Simulation summary

compound; system; theory; remark; result
organosilicate glass (SiCOH) with CH3/Si = 2/3 (Si₂₇C₁₈O₄₅H₅₄ model); reaction Si-CH3 + H2S → Si-SH + CH4 of one molecule with one Si-CH3 bond, at one 1.84 Å bond picked for a low transition state, with the attacked Si bonded to 3 O and 1 C, and the leaving C to 3 H and 1 Si at angles of 109°, 112° and 112° to the bond, before the molecule comes; r²SCAN+rVV10; the glass is a bond-switching model; "Bader charge on the attacked Si atom 3.16 e; net Bader charge on the departing C -0.72 e"
non-crystalline SiCN hydrogenated to 39 at.% H (cell formula Si₃₆N₂₂C₂₈H₅₄); reaction Si-C + HF → Si-F + H-C of one molecule with one Si-C bond, at one 1.89 Å bond picked for a low product, with the attacked Si bonded to 1 H, 1 N and 2 C, and the leaving C to 1 H and 3 Si at angles of 90°, 110° and 146° to the bond, with the molecule beside it, before it reacts; r²SCAN+rVV10; the glass is a bond-switching model; "Bader charge on the attacked Si atom 2.83 e; net Bader charge on the departing C -2.12 e; net Bader charge on the reacting molecule's F -0.79 e; q_Bader(transferred H) 0.71 e"
hydrogenated amorphous silicon nitride (SiN:H) with 20% H (modelled as Si44N62H26); reaction Si-N + CH3OH → Si-OCH3 + H-N of one molecule with one Si-N bond, at one 1.79 Å bond picked for a low transition state, with the attacked Si bonded to 1 H and 3 N, and the leaving N to 1 H and 2 Si at angles of 119° and 126° to the bond, in the product; r²SCAN+rVV10; the glass is a bond-switching model; "Bader charge on the attacked Si atom 3.04 e; net Bader charge on the departing N -1.69 e; net Bader charge on the reacting molecule's O -1.40 e; q_Bader(transferred H) 0.49 e"
hydrogenated amorphous Si network (H₁₂Si₁₀₈) in which 10% of the atoms are H; reaction Si-Si + HF → Si-F + H-Si of one molecule with one Si-Si bond, at one 2.37 Å bond picked as typical, with the attacked Si bonded to 4 Si, and the leaving Si to 4 Si at angles of 90°, 96° and 116° to the bond, at the transition state; r²SCAN+rVV10; "a learned potential made the glass; the highest of 2 saddles"; "Bader charge on the attacked Si atom 0.13 e; net Bader charge on the departing Si 0.12 e; net Bader charge on the reacting molecule's F -0.77 e; q_Bader(transferred H) -0.29 e"
hydrogenated amorphous silicon carbide (SiC:H) with 42% H (modelled as Si40C44H60); reaction Si-C + H2O → Si-OH + H-C of one molecule with one Si-C bond, at one 1.92 Å bond picked for a low transition state, with the attacked Si bonded to 1 H and 3 C, and the leaving C to 4 Si at angles of 82°, 110° and 130° to the bond, at the transition state; r²SCAN+rVV10; the glass is a bond-switching model; "Bader charge on the attacked Si atom 2.77 e; net Bader charge on the departing C -2.56 e; net Bader charge on the reacting molecule's O -1.43 e; q_Bader(transferred H) 0.69 e"
glassy SiO₂; reaction Si-O + H2 → Si-H + H-O of one molecule with one Si-O bond, at one 1.62 Å bond picked for a low transition state, with the attacked Si bonded to 4 O, and the leaving O to 2 Si at an angle of 132° to the bond, at the transition state; r²SCAN+rVV10; a learned potential made the glass; "Bader charge on the attacked Si atom 3.23 e; net Bader charge on the departing O -1.52 e; AIM charge on the attacking hydrogen atom from the reactant molecule -0.48 e; q_Bader(transferred H) 0.41 e"
SiO₂ glass with six Si atoms per OH group (represented by Si₃₆O₇₅H₆); reaction Si-O + H2O → Si-OH + H-O of one molecule with one Si-O bond, at one 1.62 Å bond picked for a low product, with the attacked Si bonded to 4 O, and the leaving O to 2 Si at an angle of 152° to the bond, with the molecule beside it, before it reacts; r²SCAN+rVV10; the glass is a bond-switching model; "Bader charge on the attacked Si atom 3.27 e; net Bader charge on the departing O -1.64 e; net Bader charge on the reacting molecule's O -1.26 e; q_Bader(transferred H) 0.64 e"
bridged organosilica glass (SiCOH) with 25% CH₂ and 75% O bridges (simulated as Si₃₂C₁₆O₄₈H₃₂); reaction Si-C + HF → Si-F + H-C of one molecule with one Si-C bond, at one 1.86 Å bond picked as typical, with the attacked Si bonded to 2 O and 2 C, and the leaving C to 2 H and 2 Si at angles of 107°, 110° and 115° to the bond, in the product; r²SCAN+rVV10; the glass is a bond-switching model; "Bader charge on the attacked Si atom 3.17 e; net Bader charge on the departing C -0.68 e; net Bader charge on the reacting molecule's F -0.86 e; q_Bader(transferred H) 0.02 e"